Simulation summary

[r²SCAN] InGaZnO4 in the amorphous state, O atom (bonded to 1 In, 1 Ga and 1 Zn; to 1 In, 1 Ga and 2 Zn without the defect; 2.68 Å from the defect) at an O vacancy (charge +2; the missing O was bonded to 3 In and 1 Ga; nearest metals Ga at 2.1 Å, In at 2.3 Å, In at 2.4 Å, In at 2.5 Å and Zn at 3.1 Å) (remark: such values missed their lab check; a learned potential made the glass; includes a lasting rearrangement of the glass): ¹⁷O quadrupolar coupling constant C_Q = 5.55 MHz, electric-field-gradient (EFG) asymmetry η = 0.77